crystal & theory & remark & ΔH_rxn(298 K) [eV] \\
\hline
the reaction W(CH3)6(g) + 3 HCHO(g) → W(s) + 3 CO(g) + 6 CH4(g) & ωB97M(2) with measured sublimation enthalpies & the same calculation in ωB97M-V missed its lab check & -7.15 \\